Simulation summary

Calculations on a free-standing 2D crystal of SnCu2Br6 with r²SCAN yield a unit cell dimension a of 6.768 Å and a height difference Δz between the highest and lowest atoms of 3.100 Å.